DFT results

Compound & Space group & Method & Calculated band gap [eV] \\
\hline
rhombohedral LuSc3O6 & R3 & r2SCAN+rVV10 & 4.83 \\